{"compound": "manganese(IV) selenite", "space_group": "P2_1/c", "method": "r2SCAN+U+rVV10", "total magnetic moment per atom [μB per atom]": 0.33}
{"compound": "NbVO4", "space_group": "Pna2_1", "method": "r2SCAN+rVV10", "largest atomic magnetic moment [μB]": 1.43, "volume magnetization μ0M [T]": 0.36, "ferromagnetic stabilization energy relative to the lowest competing magnetic order [meV per magnetic atom]": 10.2}
{"compound": "C4S4F6", "space_group": "P-1", "method": "r2SCAN+D4", "volume [Å^3/atom]": 16.1}
{"compound": "calcium gadolinium aluminum oxide", "space_group": "C2/m", "method": "GGA-PBE", "formation energy ΔEcp relative to the most competing phases [meV per atom]": 21}